Calculated properties

LaIrZn [P-62m] by WC (remark: doubtful: it includes the strain energy of another functional's geometry) -> heat of formation -0.57 eV per atom
La4RuCu3 [Pmm2] by PBEsol -> heat of formation -0.14 eV per atom
PdCuAsO [P4/nmm] by MACE-MPA-0 (machine-learned potential) -> heat of formation -0.32 eV per atom
ordered CsSrP0.5As0.5 [P4mm] by PBEsol -> heat of formation -0.78 eV per atom
ZrNbSb [Pnma] by HSE06 (remark: doubtful: it includes the strain energy of another functional's geometry) -> heat of formation -0.69 eV per atom
Sr3Al2SnO9 [P-3m1] by OFR2 (remark: doubtful: it includes the strain energy of another functional's geometry) -> heat of formation -2.57 eV per atom
LiNbO2 [R3m] by LDA (remark: doubtful: it includes the strain energy of another functional's geometry) -> heat of formation -2.74 eV per atom
CsCdTlCl6 [P312] by r2SCAN+D3(BJ)-ATM -> heat of formation -1.43 eV per atom
Hf2NbZr3GeSi2 [Amm2] by optB88-vdW (remark: doubtful: it includes the strain energy of another functional's geometry) -> heat of formation -0.56 eV per atom
Pt3Sn4 [C2/m] by PET-OMat-S (machine-learned potential) -> heat of formation -0.48 eV per atom
RhPdAs [P-62m] by mBEEF (remark: doubtful: it includes the strain energy of another functional's geometry) -> heat of formation -0.58 eV per atom
NiCu3Al6 [P3m1] by MS-PBEl (remark: doubtful: it includes the strain energy of another functional's geometry) -> heat of formation -0.33 eV per atom
LaNi4Ga6 [P-6m2] by r²SCAN -> heat of formation -0.48 eV per atom
Cd3AlGa2As3Se3 [Cm] by PET-OMat-S (machine-learned potential) -> heat of formation -0.47 eV per atom
Co5Ni3Ag2 [P3m1] by HSE06 (remark: doubtful) -> heat of formation 0.02 eV per atom
Cr2InCl6 [P-31m] by r2SCAN+rVV10 (remark: doubtful: it includes the strain energy of another functional's geometry) -> heat of formation -1.37 eV per atom